Computed values

At the r²SCAN level, an O atom (bonded to 1 In, 1 Ga and 2 Zn; 2.61 Å from the defect) at an O vacancy holding one H (charge -1; as H on metal; the missing O was bonded to 3 In and 1 Zn; nearest metals In at 1.7 Å, Zn at 2.0 Å, In at 2.5 Å, In at 2.7 Å and In at 2.8 Å) in low-density a-InGaZnO₄ model with ρ = 5.53 g·cm⁻³ (remark: such values missed their lab check; a learned potential made the glass; it may ionize in a larger cell; metals trap two of the electrons, and in HSE06 such forms are almost never as stable as charge +1) shows a quadrupole coupling C_Q of ¹⁷O of -3.06 MHz and a field-gradient asymmetry η of 0.39.